DFT results

CF<sub>2</sub> adsorbed on GaN(10-10), with one F on each top Ga and one H on each top N, adsorbed as the whole molecule, 1.01 per square nanometre by HSE06-D3//r2SCAN+rVV10 (remark: not checked against measurements; at best metastable, as a reacted form is lower in r2SCAN+rVV10; a bond of the surface opens) → adsorption energy (negative if bound) -1.02 eV
CO adsorbed on Rh(100) by r2SCAN+rVV10//rev-vdW-DF2 (remark: the same calculation in rev-vdW-DF2 missed its lab check) → adsorption energy E<sub>ads</sub> (negative = bound) -2.33 eV, formation energy relative to CH<sub>4</sub>(g), H<sub>2</sub>O(g) and H<sub>2</sub>(g) 0.74 eV
CH<sub>3</sub> on the Si-terminated CoSi<sub>2</sub>(111) surface bearing 3.4 acetylacetonate ligands per nm², 1.49 nm² cell, acac: acetylacetonate by RPBE//rev-vdW-DF2 (remark: the same calculation in rev-vdW-DF2 missed its lab check on clean surfaces; the surface itself rearranges; the layer rearranges into a higher form than its reference, and a lower one may exist; the layer has a lower arrangement that the search missed) → adsorption energy E<sub>ads</sub> (negative = bound) -1.81 eV